Simulation summary

Crystal, Symmetry, Theory, Frequency of the most intense IR-active phonon [1/cm], Integrated molar absorption coefficient of the strongest IR band [km/mol], Total infrared intensity [km/mol], max. polar LO freq. [1/cm]
ScSbSe3, "R3m, rhombohedral", r2SCAN+rVV10 and r2SCAN, 208, 1060, 2709, 286